Relaxed structures from a DFT study of these cases:
- an O vacancy with added 2 H near the interface of orthorhombic HfO2(100) on amorphous SiO2
- an O vacancy near the interface of orthorhombic HfO2(100) on amorphous SiO2

They can include metastable forms and reference structures, such as a clean host or a free molecule. Learned potentials proposed many of the starting structures, and made any amorphous part.

A periodic cell (H2Hf50O173Si37, charge +1, net moment 1 μB), relaxed in r2SCAN:
262
Lattice="11.2608 0 0 0.0512 11.2991 0 0 0 25.829" pbc="T T T"
O 11.125 10.23 0.034
O 6.681 1.066 0.115
O 2.841 6.013 0.137
O 4.904 7.648 0.212
O 9.241 1.877 0.268
O 0.309 6.752 0.307
O 7.208 8.844 0.278
O 4.837 4.137 0.414
O 2.416 10.915 0.388
Hf 2.382 1.834 0.938
Hf 9.044 4.092 0.921
Hf 1.062 4.942 0.924
Hf 3.511 9.281 1.06
Hf 11.215 8.567 1.166
Hf 6.773 10.69 1.245
Hf 5.856 2.774 1.326
Hf 4.582 5.873 1.263
Hf 10.393 0.607 1.428
Hf 8.168 7.366 1.384
O 4.198 1.586 1.789
O 10.835 3.669 1.829
O 8.724 10.695 1.75
O 6.52 6.175 1.86
O 1.815 8.412 1.879
O 7.641 3.308 2.396
O 1.99 3.384 2.427
O 5.286 10.05 2.393
O 0.912 1.083 2.464
O 9.86 7.891 2.536
O 3.187 5.559 2.643
O 8.829 5.571 2.561
O 4.118 7.873 2.633
O 6.442 1.008 2.714
O 10.966 10.18 2.672
O 0.689 6.094 2.943
O 5.262 3.964 3.035
O 7.452 8.605 2.998
O 2.981 10.667 3.043
O 9.733 1.608 3.122
Hf 4.561 0.506 3.592
Hf 0.232 2.83 3.597
Hf 6.997 5.082 3.617
Hf 2.378 7.29 3.589
Hf 9.203 9.65 3.693
Hf 5.597 8.55 3.939
Hf 7.888 1.797 4.005
Hf 3.387 4.046 3.989
Hf 10.23 6.268 3.993
Hf 1.222 10.831 3.976
O 3.437 1.946 4.468
O 10.257 4.2 4.516
O 5.76 6.48 4.469
O 1.207 8.735 4.496
O 8.024 11.038 4.522
O 0.463 1.285 5.05
O 7.238 3.543 5.04
O 9.497 8.066 5.034
O 5.005 10.306 5.011
O 2.702 5.796 5.099
O 1.628 3.532 5.199
O 8.393 5.795 5.19
O 3.886 8.045 5.232
O 6.11 1.285 5.302
O 10.631 10.337 5.263
O 4.609 4.236 5.725
O 0.12 6.491 5.728
O 6.877 8.775 5.682
O 2.391 11.03 5.747
O 9.078 1.996 5.788
Hf 4.517 6.318 6.241
Hf 0.042 8.588 6.246
Hf 6.784 10.831 6.249
Hf 2.245 1.79 6.261
Hf 9.036 4.058 6.263
Hf 10.288 0.611 6.617
Hf 5.784 2.861 6.626
Hf 1.32 5.104 6.626
Hf 8.052 7.386 6.558
Hf 3.586 9.623 6.591
O 6.355 6.19 7.101
O 1.876 8.468 7.118
O 4.071 1.712 7.167
O 10.857 3.933 7.171
O 8.601 10.772 7.163
O 9.828 7.913 7.616
O 5.343 10.19 7.629
O 0.786 1.133 7.662
O 7.555 3.415 7.692
O 3.112 5.62 7.67
O 8.711 5.646 7.807
O 4.231 7.922 7.839
O 10.974 10.162 7.826
O 6.451 1.134 7.934
O 1.959 3.363 7.875
O 7.461 8.504 8.325
O 0.733 6.203 8.359
O 3.009 10.743 8.388
O 9.676 1.728 8.516
O 5.207 3.912 8.46
Hf 4.65 0.624 8.918
Hf 0.157 2.865 8.936
Hf 6.883 5.198 8.874
Hf 2.475 7.377 8.859
Hf 9.152 9.677 8.852
Hf 10.13 6.371 9.137
Hf 1.171 10.797 9.189
Hf 7.786 1.909 9.265
Hf 3.348 4.035 9.286
Hf 5.635 8.653 9.255
O 5.613 6.532 9.683
O 1.212 8.717 9.653
O 10.162 4.266 9.802
O 3.431 1.943 9.919
O 8.205 11.215 9.924
O 2.705 5.803 10.244
O 9.545 8.103 10.19
O 5.109 10.42 10.211
O 0.481 1.214 10.258
O 7.248 3.721 10.406
O 8.328 5.985 10.374
O 10.652 10.259 10.352
O 1.53 3.537 10.508
O 3.845 8.174 10.541
O 6.095 1.455 10.571
O 6.936 8.906 10.925
O 11.207 6.478 11.031
O 4.465 4.194 11.175
O 2.235 10.837 11.15
O 8.848 2.154 11.378
Hf 4.407 6.41 11.443
Hf 0.123 8.56 11.402
Hf 2.187 1.574 11.511
Hf 8.985 4.378 11.498
Hf 6.668 10.906 11.589
Hf 9.951 0.314 11.671
Hf 8.185 7.578 11.822
Hf 1.169 5.175 11.884
Hf 5.931 3.066 12.093
H 8.357 1.982 12.205
H 3.284 3.784 12.248
O 6.338 6.309 12.152
O 1.781 8.263 12.332
Hf 3.323 9.493 12.343
O 10.798 3.833 12.405
O 8.408 10.973 12.527
O 2.926 5.936 12.79
O 9.851 8.279 12.836
O 3.56 1.04 12.912
O 2.538 3.45 12.862
O 8.798 5.853 12.978
O 10.993 10.42 12.972
O 6.166 1.269 13.075
Si 11.173 2.341 13.064
O 5.196 10.36 13.051
O 7.571 3.807 13.179
O 4.609 7.727 13.174
O 7.264 8.245 13.521
Si 6.088 7.186 13.569
O 4.87 3.527 13.742
Si 4.859 0.526 13.753
O 0.759 5.748 13.793
Si 10.309 9.341 14.008
Si 7.863 5.152 14.151
O 2.723 9.866 14.213
Si 2.23 6.13 14.312
Si 3.396 3.581 14.364
O 0.178 2.592 14.63
O 6.52 5.986 14.617
O 0.301 8.747 14.81
O 2.969 4.929 15.116
O 9.156 9.642 15.096
O 2.475 7.436 15.201
Si 1.863 8.94 15.215
O 4.831 0.683 15.376
O 2.97 2.384 15.358
O 8.757 4.966 15.471
O 0.413 0.294 15.941
Si 11.209 1.836 16.032
Si 4.149 1.841 16.334
O 9.614 1.809 16.349
O 9.477 7.368 16.398
O 5.105 3.149 16.552
Si 9.158 8.956 16.586
Si 9.447 5.784 16.712
O 1.764 9.528 16.741
O 10.875 5.083 17.018
O 0.718 2.711 17.153
Si 0.527 10.5 17.154
O 7.549 3.037 17.327
O 7.723 9.144 17.357
O 10.379 9.695 17.374
Si 8.841 2.183 17.72
O 3.661 1.412 17.825
Si 6.095 3.535 17.777
Si 11.198 3.835 18.022
O 8.675 5.552 18.097
O 6.143 5.106 18.19
O 0.701 0.101 18.485
O 8.382 0.85 18.494
O 9.865 3.088 18.599
Si 7.059 8.907 18.843
O 5.608 2.652 19.042
Si 7.386 5.802 19.009
O 5.447 9.013 19.142
Si 4.242 1.825 19.311
O 0.821 4.303 19.265
O 7.35 7.383 19.252
O 1.342 6.875 19.647
O 7.755 9.981 19.83
Si 8.489 0.086 19.911
O 0.652 9.358 19.939
Si 0.342 10.925 19.978
O 4.609 0.476 20.093
Si 1.229 5.413 20.334
O 10.059 11.121 20.301
O 3.325 2.674 20.365
O 7.534 5.101 20.452
Si 1.577 8.21 20.532
O 3.116 8.698 20.459
Si 4.723 8.758 20.59
O 2.679 5.109 20.951
O 1.092 0.442 21.098
O 7.916 1.035 21.067
O 5.136 4.353 21.167
O 5.239 7.404 21.319
Si 3.625 3.906 21.412
O 0.197 5.493 21.591
Si 4.697 0.151 21.682
Si 6.621 4.639 21.701
O 5.144 9.896 21.672
O 1.004 7.939 22.034
Si 7.243 1.695 22.346
O 7.262 3.296 22.299
O 3.304 0.367 22.421
Si 1.735 0.645 22.547
O 5.747 1.102 22.457
Si 0.422 6.6 22.762
O 6.494 5.764 22.863
Si 5.463 7.014 22.876
O 3.446 3.661 23.016
O 1.451 2.131 23.128
O 4.064 6.704 23.614
O 10.325 6.721 23.629
O 1.21 10.887 23.647
O 8.073 1.356 23.712
O 6.163 8.219 23.729
O 1.586 6.212 23.804
Si 2.561 2.848 24.108
Si 2.788 6.952 24.613
O 3.344 1.743 24.972
O 2.612 8.477 25.133
Si 7.882 1.894 25.203
Si 10.117 6.413 25.221
Si 5.843 8.681 25.221
Si 1.114 11.067 25.23
O 1.877 3.571 25.46
O 10.613 4.761 25.484
O 7.394 3.396 25.574
O 5.164 10.102 25.607
O 0.566 1.238 25.759
O 8.572 5.869 25.786
O 9.613 7.963 25.81

A periodic cell (H2Hf50O173Si37), relaxed in r2SCAN:
262
Lattice="11.2608 0 0 0.0512 11.2991 0 0 0 25.829" pbc="T T T"
O 9.632 7.973 0.002
O 11.149 10.226 0.036
O 6.7 1.067 0.113
O 2.864 6.012 0.166
O 4.921 7.638 0.221
O 9.261 1.881 0.266
O 0.326 6.758 0.329
O 7.223 8.842 0.275
O 4.858 4.142 0.407
O 2.438 10.915 0.395
Hf 2.397 1.837 0.946
Hf 9.06 4.103 0.933
Hf 1.08 4.947 0.944
Hf 3.533 9.287 1.089
Hf 11.236 8.575 1.188
Hf 6.792 10.692 1.25
Hf 5.871 2.78 1.331
Hf 4.607 5.865 1.289
Hf 10.411 0.609 1.432
Hf 8.186 7.376 1.402
O 8.742 10.696 1.749
O 4.217 1.589 1.785
O 10.851 3.672 1.829
O 6.545 6.18 1.866
O 1.836 8.415 1.891
O 7.658 3.312 2.398
O 2.005 3.389 2.421
O 5.308 10.047 2.4
O 0.934 1.085 2.458
O 8.848 5.578 2.566
O 4.137 7.875 2.646
O 9.88 7.896 2.555
O 6.458 1.008 2.708
O 3.2 5.561 2.658
O 10.981 10.186 2.675
O 0.706 6.094 2.949
O 5.277 3.985 3.019
O 7.47 8.611 3.004
O 3.004 10.664 3.035
O 9.749 1.61 3.111
Hf 4.585 0.507 3.602
Hf 0.248 2.834 3.603
Hf 7.019 5.09 3.629
Hf 2.399 7.293 3.61
Hf 9.225 9.652 3.714
Hf 7.906 1.798 4.008
Hf 3.405 4.049 4.004
Hf 10.251 6.271 4.011
Hf 5.62 8.552 3.962
Hf 1.245 10.829 3.982
O 3.454 1.95 4.454
O 10.272 4.205 4.51
O 5.779 6.483 4.468
O 1.226 8.739 4.502
O 8.044 11.042 4.531
O 0.48 1.283 5.034
O 7.249 3.546 5.037
O 5.021 10.309 5.019
O 2.718 5.797 5.109
O 9.51 8.069 5.052
O 1.641 3.536 5.192
O 8.41 5.8 5.198
O 3.904 8.043 5.241
O 6.123 1.283 5.287
O 10.651 10.33 5.259
O 4.632 4.236 5.713
O 0.141 6.498 5.73
O 6.895 8.778 5.695
O 2.416 11.033 5.735
O 9.097 2.002 5.757
Hf 2.255 1.796 6.263
Hf 9.045 4.064 6.271
Hf 4.533 6.317 6.257
Hf 0.055 8.593 6.268
Hf 6.797 10.844 6.276
Hf 10.298 0.613 6.618
Hf 5.815 2.855 6.631
Hf 1.344 5.108 6.643
Hf 8.076 7.395 6.59
Hf 3.602 9.629 6.608
O 6.375 6.195 7.1
O 1.895 8.472 7.122
O 4.082 1.718 7.159
O 10.865 3.951 7.163
O 8.614 10.762 7.182
O 0.808 1.133 7.632
O 9.851 7.922 7.642
O 5.358 10.187 7.64
O 7.582 3.416 7.691
O 3.132 5.624 7.675
O 8.732 5.652 7.821
O 4.245 7.924 7.843
O 10.99 10.167 7.827
O 6.463 1.132 7.922
O 1.966 3.367 7.863
O 0.752 6.211 8.35
O 7.478 8.504 8.343
O 9.691 1.716 8.4
O 5.218 3.918 8.408
O 3.021 10.748 8.38
Hf 4.646 0.656 8.919
Hf 0.154 2.859 8.904
Hf 6.894 5.2 8.878
Hf 2.485 7.38 8.868
Hf 9.186 9.683 8.887
Hf 10.165 6.366 9.185
Hf 1.189 10.795 9.213
Hf 7.857 1.911 9.299
Hf 3.401 3.997 9.305
Hf 5.65 8.65 9.265
O 5.641 6.56 9.678
O 1.213 8.712 9.653
O 10.223 4.306 9.831
O 3.41 1.948 9.923
O 8.189 11.2 9.987
O 0.463 1.217 10.195
O 2.713 5.785 10.241
O 9.547 8.091 10.221
O 5.078 10.424 10.219
O 7.224 3.702 10.373
O 8.329 5.953 10.378
O 10.643 10.275 10.365
O 6.073 1.457 10.534
O 1.486 3.526 10.475
O 3.844 8.163 10.542
O 6.942 8.92 10.942
O 4.588 4.274 11.049
O 11.28 6.477 11.03
O 9.065 2.22 11.063
O 2.182 10.838 11.149
Hf 4.428 6.392 11.445
Hf 0.12 8.591 11.413
Hf 8.93 4.273 11.451
Hf 6.601 10.94 11.53
Hf 10.043 0.54 11.627
Hf 2.067 1.656 11.601
Hf 1.304 5.119 11.8
Hf 8.19 7.553 11.832
Hf 5.872 3.053 12.091
O 6.357 6.342 12.152
O 1.782 8.268 12.346
Hf 3.286 9.529 12.325
O 8.384 10.991 12.599
O 10.727 3.925 12.685
O 2.93 5.888 12.796
O 3.47 0.938 12.926
O 2.176 3.32 12.914
O 9.86 8.244 12.861
O 6.105 1.225 13.039
O 8.786 5.807 12.96
O 5.188 10.326 13.039
O 10.973 10.412 12.951
O 7.464 3.811 13.172
O 4.597 7.703 13.186
Si 10.908 2.218 13.275
H 10.913 4.581 13.445
O 7.276 8.247 13.545
O 4.671 3.423 13.627
Si 6.082 7.203 13.575
H 8.328 11.079 13.56
Si 4.804 0.491 13.737
O 0.712 5.736 13.742
Si 10.348 9.334 13.992
Si 7.819 5.141 14.119
Si 3.168 3.461 14.224
O 2.753 9.818 14.244
Si 2.193 6.056 14.302
O 6.497 5.988 14.617
O 0.243 2.576 14.746
O 0.312 8.734 14.829
O 2.856 4.809 15.074
O 9.186 9.666 15.088
O 2.449 7.355 15.199
Si 1.886 8.879 15.213
O 4.837 0.673 15.36
O 2.914 2.308 15.35
O 8.742 4.955 15.433
O 0.454 0.255 15.996
Si 11.238 1.791 16.117
Si 4.134 1.845 16.289
O 9.633 1.737 16.414
O 9.483 7.358 16.358
O 5.089 3.158 16.499
Si 9.181 8.947 16.571
Si 9.431 5.77 16.673
O 1.793 9.442 16.754
O 10.844 5.035 16.991
Si 0.577 10.43 17.171
O 0.7 2.662 17.275
O 7.539 3.061 17.256
O 7.745 9.139 17.348
O 10.404 9.656 17.383
Si 8.797 2.187 17.719
Si 6.08 3.554 17.71
O 3.686 1.416 17.803
Si 11.148 3.825 18.052
O 6.133 5.126 18.13
O 8.664 5.575 18.067
O 8.249 0.889 18.501
O 0.855 11.294 18.514
O 9.796 3.1 18.62
Si 7.063 8.911 18.831
O 5.611 2.697 19.002
Si 7.367 5.807 18.97
O 5.451 9.038 19.134
O 7.326 7.383 19.241
Si 4.261 1.847 19.277
O 0.742 4.344 19.293
O 1.331 6.901 19.678
O 7.774 9.97 19.824
Si 8.453 0.106 19.894
Si 0.334 10.921 19.995
O 4.663 0.518 20.082
O 0.554 9.341 20.082
O 10.05 11.216 20.197
O 3.328 2.681 20.334
O 7.513 5.092 20.407
Si 1.205 5.434 20.354
O 3.097 8.76 20.419
Si 1.577 8.227 20.576
Si 4.709 8.793 20.576
O 2.66 5.103 20.94
O 1.048 0.462 21.12
O 7.898 1.009 21.093
O 5.12 4.367 21.153
O 5.196 7.434 21.317
Si 3.613 3.904 21.397
O 0.196 5.513 21.626
Si 4.701 0.186 21.672
Si 6.611 4.649 21.67
O 5.135 9.926 21.661
O 1.104 7.917 22.101
O 7.254 3.309 22.274
O 3.294 0.404 22.378
Si 7.236 1.708 22.357
O 5.738 1.122 22.481
Si 1.726 0.663 22.553
O 6.498 5.789 22.819
Si 0.459 6.596 22.809
Si 5.453 7.028 22.867
O 3.441 3.651 23
O 1.438 2.144 23.138
O 4.07 6.69 23.62
O 8.083 1.384 23.711
O 10.354 6.751 23.655
O 6.154 8.228 23.727
O 1.238 10.888 23.653
O 1.605 6.171 23.853
Si 2.562 2.853 24.112
Si 2.809 6.943 24.641
O 3.346 1.74 24.962
O 2.63 8.471 25.143
Si 7.899 1.903 25.212
Si 10.136 6.425 25.245
Si 5.851 8.676 25.23
Si 1.138 11.065 25.238
O 1.893 3.577 25.466
O 10.629 4.772 25.493
O 7.412 3.405 25.58
O 5.176 10.099 25.616
O 0.584 1.236 25.757
O 8.589 5.88 25.794

A periodic cell (H2Hf50O173Si37), relaxed in r2SCAN:
262
Lattice="11.2608 0 0 0.0512 11.2991 0 0 0 25.829" pbc="T T T"
O 11.145 10.223 0.031
O 6.694 1.063 0.11
O 2.852 6.009 0.156
O 4.913 7.641 0.218
O 9.259 1.876 0.26
O 0.321 6.756 0.312
O 7.219 8.841 0.267
O 4.856 4.141 0.391
O 2.434 10.914 0.388
Hf 2.393 1.835 0.938
Hf 9.057 4.097 0.924
Hf 1.073 4.946 0.94
Hf 3.529 9.288 1.083
Hf 11.232 8.569 1.177
Hf 6.792 10.689 1.246
Hf 5.868 2.78 1.319
Hf 4.602 5.862 1.276
Hf 10.41 0.606 1.427
Hf 8.182 7.374 1.391
O 8.742 10.695 1.74
O 4.215 1.59 1.774
O 10.848 3.668 1.822
O 6.54 6.181 1.853
O 1.832 8.414 1.88
O 0.935 1.082 2.45
O 7.655 3.31 2.385
O 2.003 3.387 2.413
O 5.304 10.048 2.392
O 9.876 7.894 2.542
O 3.196 5.561 2.644
O 8.846 5.576 2.556
O 4.133 7.877 2.642
O 6.457 1.007 2.7
O 10.98 10.184 2.674
O 0.703 6.096 2.933
O 5.275 3.989 3.003
O 7.469 8.616 2.992
O 3.003 10.665 3.028
O 9.751 1.61 3.103
Hf 4.585 0.508 3.594
Hf 0.25 2.831 3.596
Hf 7.018 5.091 3.617
Hf 2.396 7.294 3.6
Hf 9.225 9.651 3.707
Hf 7.907 1.798 3.997
Hf 3.405 4.051 3.991
Hf 10.25 6.273 3.999
Hf 5.616 8.558 3.953
Hf 1.245 10.83 3.979
O 3.459 1.953 4.445
O 10.275 4.206 4.497
O 5.781 6.489 4.454
O 1.227 8.739 4.492
O 8.05 11.044 4.52
O 0.483 1.284 5.027
O 7.253 3.546 5.02
O 9.513 8.07 5.036
O 5.023 10.315 5.013
O 2.722 5.8 5.093
O 1.644 3.537 5.181
O 8.413 5.802 5.186
O 3.908 8.052 5.238
O 6.13 1.284 5.274
O 10.662 10.327 5.27
O 9.103 2.002 5.747
O 4.637 4.243 5.696
O 0.149 6.502 5.714
O 6.899 8.786 5.679
O 2.42 11.036 5.729
Hf 4.541 6.323 6.24
Hf 2.265 1.798 6.259
Hf 9.053 4.061 6.254
Hf 0.063 8.591 6.265
Hf 6.805 10.848 6.268
Hf 10.301 0.616 6.62
Hf 5.811 2.855 6.614
Hf 1.349 5.11 6.627
Hf 8.079 7.406 6.571
Hf 3.604 9.641 6.608
O 4.09 1.718 7.147
O 6.379 6.216 7.084
O 1.902 8.477 7.111
O 10.871 3.969 7.151
O 8.626 10.755 7.163
O 0.817 1.135 7.624
O 9.858 7.916 7.615
O 5.365 10.192 7.634
O 7.583 3.421 7.67
O 3.14 5.634 7.656
O 1.978 3.374 7.848
O 8.725 5.652 7.799
O 4.256 7.934 7.838
O 6.46 1.137 7.905
O 10.991 10.18 7.875
O 0.766 6.226 8.335
O 7.492 8.521 8.329
O 9.703 1.726 8.391
O 5.231 3.94 8.383
O 3.022 10.757 8.392
Hf 2.511 7.38 8.845
Hf 4.67 0.648 8.933
Hf 0.175 2.851 8.902
Hf 6.894 5.212 8.86
Hf 9.191 9.694 8.892
Hf 10.163 6.337 9.132
Hf 7.847 1.933 9.267
Hf 3.42 4.007 9.286
Hf 5.665 8.676 9.257
Hf 1.194 10.829 9.25
O 1.254 8.729 9.643
O 5.654 6.577 9.667
O 10.22 4.291 9.801
O 3.465 1.981 9.892
O 8.207 11.217 9.916
O 0.525 1.253 10.196
O 2.742 5.801 10.229
O 9.571 8.071 10.174
O 5.109 10.425 10.228
O 7.215 3.734 10.356
O 8.345 5.96 10.366
O 1.523 3.549 10.458
O 10.68 10.272 10.487
O 6.112 1.454 10.55
O 3.851 8.174 10.552
O 6.955 8.906 10.926
O 9 2.232 11.026
O 4.603 4.283 11.044
O 0.033 6.44 10.995
O 2.249 10.874 11.178
Hf 0.157 8.467 11.332
Hf 8.942 4.281 11.432
Hf 4.465 6.395 11.43
Hf 2.141 1.696 11.6
Hf 6.665 10.932 11.608
Hf 9.793 0.496 11.652
Hf 1.364 5.115 11.8
Hf 8.201 7.573 11.804
Hf 5.907 3.059 12.08
O 6.389 6.347 12.144
Hf 3.321 9.525 12.301
O 1.766 8.302 12.364
O 8.402 10.89 12.537
O 10.794 3.926 12.602
O 2.962 5.951 12.783
O 9.874 8.422 12.787
O 2.26 3.407 12.897
O 3.516 1.043 12.95
O 8.839 5.84 12.96
O 6.136 1.252 13.063
Si 11.071 2.188 13.11
O 7.516 3.835 13.15
O 5.162 10.36 13.066
O 4.637 7.729 13.181
O 10.96 10.623 13.265
H 10.929 4.531 13.4
O 7.314 8.247 13.526
O 4.743 3.486 13.642
Si 6.115 7.21 13.568
O 0.747 5.757 13.73
H 0.521 10.931 13.685
Si 4.83 0.537 13.756
Si 7.863 5.159 14.109
Si 10.251 9.325 14.077
Si 3.237 3.524 14.22
O 2.641 9.892 14.201
Si 2.222 6.099 14.287
O 6.537 6.001 14.609
O 0.145 2.537 14.676
O 0.269 8.726 14.827
O 2.916 4.876 15.066
O 2.461 7.409 15.178
Si 1.852 8.906 15.199
O 9.106 9.59 15.165
O 2.925 2.374 15.339
O 4.826 0.706 15.381
O 8.758 4.956 15.441
O 0.398 0.24 15.96
Si 11.172 1.785 16.061
Si 4.119 1.882 16.298
O 9.581 1.72 16.398
O 9.496 7.33 16.435
O 5.078 3.187 16.532
Si 9.157 8.907 16.649
Si 9.427 5.739 16.712
O 1.763 9.467 16.739
O 10.84 5.011 17.024
O 0.67 2.639 17.21
Si 0.543 10.445 17.171
O 7.527 3.057 17.294
O 7.728 9.094 17.419
O 10.387 9.654 17.413
Si 8.775 2.157 17.725
Si 6.07 3.555 17.748
O 3.655 1.439 17.804
Si 11.146 3.776 18.051
O 8.651 5.536 18.1
O 6.124 5.122 18.189
O 0.763 0.034 18.498
O 8.239 0.85 18.501
O 9.801 3.045 18.624
Si 7.046 8.874 18.896
O 5.601 2.676 19.025
Si 7.372 5.782 19.024
O 5.431 8.979 19.151
Si 4.242 1.836 19.284
O 0.754 4.27 19.296
O 7.349 7.357 19.322
O 1.272 6.854 19.652
Si 8.436 0.087 19.907
O 7.722 9.967 19.878
O 0.577 9.335 20.009
Si 0.319 10.911 19.98
O 4.632 0.491 20.071
O 10.029 11.156 20.203
O 3.318 2.67 20.347
Si 1.188 5.39 20.343
O 3.074 8.674 20.408
O 7.525 5.05 20.451
Si 1.538 8.185 20.539
Si 4.677 8.738 20.586
O 2.658 5.102 20.921
O 1.027 0.444 21.114
O 7.915 1.032 21.088
O 5.114 4.362 21.164
O 5.193 7.394 21.329
Si 3.603 3.902 21.397
O 0.19 5.465 21.624
Si 4.676 0.154 21.66
Si 6.599 4.625 21.704
O 5.075 9.887 21.661
O 1.03 7.903 22.056
O 7.215 3.28 22.321
O 3.276 0.407 22.369
Si 7.226 1.679 22.365
Si 1.709 0.657 22.545
O 5.74 1.062 22.467
O 6.491 5.767 22.85
Si 0.433 6.575 22.79
Si 5.449 7.008 22.883
O 3.419 3.657 22.998
O 1.421 2.14 23.128
O 4.062 6.681 23.629
O 10.332 6.726 23.64
O 1.227 10.882 23.647
O 8.077 1.348 23.714
O 6.149 8.22 23.725
O 1.594 6.187 23.83
Si 2.544 2.848 24.105
Si 2.793 6.945 24.635
O 3.333 1.735 24.949
O 2.621 8.473 25.136
Si 7.897 1.892 25.207
Si 10.127 6.417 25.234
Si 5.845 8.677 25.226
Si 1.134 11.061 25.233
O 1.882 3.573 25.46
O 10.625 4.767 25.486
O 7.411 3.397 25.566
O 5.171 10.1 25.609
O 0.58 1.233 25.75
O 8.582 5.874 25.787
O 9.627 7.968 25.818
